Calculated properties

Within HSE06+D3(BJ), a neutral He interstitial in TlAu3O6 (C2/m) (30-atom cell) is found to have a calculated largest energy gap near the Fermi level of 2.529 eV and a calculated E_LUMO − E_HOMO of 2.529 eV.
Within DFT-PBEsol, MnLi₂TeO₆ (C2) is found to have a calculated largest energy gap near the Fermi level of 1.002 eV and a calculated E_LUMO − E_HOMO of 1.002 eV.